At the DFT (r2SCAN) level, Fe5ZnGa2 [I4/mmm] shows a reflectivity at 450 nm of 53 %, a reflectivity at 550 nm of 57 %, a reflectivity at 633 nm of 59 % and a reflectivity at 650 nm of 59 %.

According to DFT (r2SCAN), LaY3Pd2 [Pmc21] has a main component Vzz of the EFG tensor at La of 6.39 ×10²¹ V/m², an asymmetry parameter η of the La EFG tensor of 0.62, a magnitude of the La quadrupole coupling constant of 31.8 MHz and a highest ν_NQR(La) of 6.55 MHz.

According to DFT (r2SCAN), AuHfPdTi [P4mm, tetragonal] has a Hf 5d partial density of states at the Fermi level per eV per Hf atom of 0.53, a Ti 3d partial density of states at the Fermi level per eV per Ti atom of 0.85, a Pd 4d partial density of states at the Fermi level per eV per Pd atom of 0.11 and an Au 5d partial density of states at the Fermi level per eV per Au atom of 0.054.

At the DFT (r2SCAN) level, CoNi2Ir [P2/m] shows a 3d-projected electron count per Co site in the occupied bands of 7.7, an occupied Co 3d band centre relative to EF of -2.80 eV, a 3d-projected electron count per Ni site in the occupied bands of 8.8, an occupied Ni 3d band centre relative to EF of -2.26 eV, a 5d-projected electron count per Ir site in the occupied bands of 8.0 and an occupied Ir 5d band centre relative to EF of -3.76 eV.